1. gas-phase ion-pair formation e⁻ + AlMe2(tBu) → AlMe(tBu)⁺ + CH3⁻ + e⁻: B2GP-PLYP-D3(BJ)//ωB97X-D3(BJ) (remark: not checked against measurements) thermochemical threshold energy at 0 K 9.43 eV
2. the gas-phase dissociative ionization e⁻ + ZrCl2(OMe) → ZrCl2⁺ + OCH3 + 2 e⁻: PBE0-D3(BJ)//ωB97X-D3(BJ) (remark: not checked against measurements) thermochemical threshold energy at 0 K 12.30 eV
3. electron-attachment-induced dissociation of gaseous LiF into Li⁻ and a neutral fluorine atom: PBE0-D3(BJ)//ωB97X-D3(BJ) (remark: not checked against measurements) thermochemical threshold energy at 0 K 5.12 eV
4. gas-phase dissociative ionization e⁻ + InH3(py) → InH3⁺ (as loosely held pieces) + pyridine + 2 e⁻, py: pyridine: B2GP-PLYP-D3(BJ)//ωB97X-D3(BJ) (remark: not checked against measurements) thermochemical threshold energy at 0 K 10.35 eV
5. dissociative attachment of a free electron to RuOF2 (gas phase, products RuF2⁻ and O): r²SCAN-D4//ωB97X-D3(BJ) (remark: not checked against measurements) thermochemical threshold energy at 0 K 2.58 eV
6. gas-phase EI fragmentation VCl2 + e⁻ → [VCl]⁺ + Cl + 2e⁻: r²SCAN-D4//ωB97X-D3(BJ) (remark: not checked against measurements) thermochemical threshold energy at 0 K 12.32 eV
7. gas-phase dissociative electron attachment e⁻ + AcOEt → OEt + CH3CO⁻, parent molecule: ethyl acetate: r²SCAN-D4//ωB97X-D3(BJ) (remark: not checked against measurements; a structure keeps a stray imaginary mode) thermochemical threshold energy at 0 K 3.71 eV
8. the gas-phase dissociative electron attachment e⁻ + GeEt → Ge⁻ + C2H5: B2GP-PLYP-D3(BJ)//ωB97X-D3(BJ) (remark: not checked against measurements) thermochemical threshold energy at 0 K 1.26 eV
9. gas-phase dissociative ionization e⁻ + Te(tBu)F → Te(tBu)⁺ + F + 2 e⁻: ωB97M-V//ωB97X-D3(BJ) (remark: not checked against measurements) thermochemical threshold energy at 0 K 11.59 eV
10. gas-phase dissociative electron attachment e⁻ + Se(iPr)2 → Se(iPr)⁻ + iPr: B2GP-PLYP-D3(BJ)//ωB97X-D3(BJ) (remark: not checked against measurements) thermochemical threshold energy at 0 K 0.69 eV
11. gas-phase dissociative ionization e⁻ + GeH2(iBu) → GeH2 + iBu⁺ (rearranged) + 2 e⁻: PBE0-D3(BJ)//ωB97X-D3(BJ) (remark: not checked against measurements) thermochemical threshold energy at 0 K 8.55 eV
12. gas-phase electron-impact dissociative ionization W(CO)4(PH3) + e⁻ → CO⁺ + W(CO)3(PH3) + 2e⁻: PBE0-D3(BJ)//ωB97X-D3(BJ) (remark: not checked against measurements) thermochemical threshold energy at 0 K 16.05 eV
13. the gas-phase dissociative ionization e⁻ + GeCl(OH)2 → Ge(OH)2 + Cl⁺ + 2 e⁻: PBE0-D3(BJ)//ωB97X-D3(BJ) (remark: not checked against measurements) thermochemical threshold energy at 0 K 14.94 eV
14. gas-phase dissociative ionization e⁻ + CoCp(CO)2 → CoCp(CO) + CO⁺ + 2 e⁻: PBE0-D3(BJ)//ωB97X-D3(BJ) (remark: not checked against measurements; the double hybrid and the other functionals disagree) thermochemical threshold energy at 0 K 15.33 eV
15. dipolar dissociation (DD) channel e⁻ + ScCl2I → I⁻ + [ScCl2]⁺ + e⁻ (gas phase): B2GP-PLYP-D3(BJ)//ωB97X-D3(BJ) (remark: not checked against measurements) thermochemical threshold energy at 0 K 8.00 eV
16. gas-phase dissociative ionization e⁻ + SiCl3(NHtBu) → SiCl3⁺ + NHtBu + 2 e⁻: PBE0-D3(BJ)//ωB97X-D3(BJ) (remark: not checked against measurements) thermochemical threshold energy at 0 K 12.23 eV